{"compound": "Rh5GeB2", "space_group": "Immm", "method": "r2SCAN", "nearest neighbours (Rh–B) [Å]": 2.14, "nearest neighbours (Rh–Ge) [Å]": 2.73}
{"compound": "SrIn4", "space_group": "I4/mmm", "method": "r2SCAN", "nearest neighbours (In–In) [Å]": 2.78, "nearest neighbours (Sr–In) [Å]": 3.74}
{"compound": "ZrPd15Bi4", "space_group": "P4/mmm", "method": "r2SCAN", "nearest neighbours (Pd–Pd) [Å]": 2.80, "nearest neighbours (Zr–Pd) [Å]": 2.80, "nearest neighbours (Pd–Bi) [Å]": 2.88}
{"compound": "PbMgIn2Br6", "space_group": "R3", "method": "r2SCAN+rVV10", "nearest neighbours (Mg–Br) [Å]": 2.65, "nearest neighbours (Pb–Br) [Å]": 2.97, "nearest neighbours (In–Br) [Å]": 3.26}
{"compound": "KBrCl", "space_group": "C2/m", "method": "r2SCAN+rVV10", "nearest neighbours (Br–Br) [Å]": 2.40, "nearest neighbours (Br–Cl) [Å]": 2.88, "nearest neighbours (K–Cl) [Å]": 3.08}
{"compound": "Th7Pb", "space_group": "Fm-3m", "method": "r2SCAN", "nearest neighbours (Th–Pb) [Å]": 3.53, "nearest neighbours (Th–Th) [Å]": 3.53}
{"compound": "Au5GaSn4", "space_group": "P1", "method": "r2SCAN", "nearest neighbours (Au–Ga) [Å]": 2.61, "nearest neighbours (Au–Sn) [Å]": 2.77}
{"compound": "TlFeCr2O8", "space_group": "C2/m", "method": "r2SCAN+U", "nearest neighbours (Cr–O) [Å]": 1.60, "nearest neighbours (Fe–O) [Å]": 1.98, "nearest neighbours (Tl–O) [Å]": 2.85}
{"compound": "RaHfSi3O9", "space_group": "P-6c2", "method": "r2SCAN", "nearest neighbours (Si–O) [Å]": 1.61, "nearest neighbours (Hf–O) [Å]": 2.07, "nearest neighbours (Ra–O) [Å]": 2.85}
{"compound": "Sr2Pd5As2", "space_group": "P4/mmm", "method": "r2SCAN", "nearest neighbours (Pd–As) [Å]": 2.44, "nearest neighbours (Sr–Pd) [Å]": 3.00}
{"compound": "Sr2SiSe4", "space_group": "Pnma", "method": "r2SCAN+rVV10", "nearest neighbours (Si–Se) [Å]": 2.26, "nearest neighbours (Sr–Se) [Å]": 3.02}
{"compound": "Y4PBr6", "space_group": "Pbam", "method": "r2SCAN+rVV10", "nearest neighbours (Y–P) [Å]": 2.65, "nearest neighbours (Y–Br) [Å]": 2.87}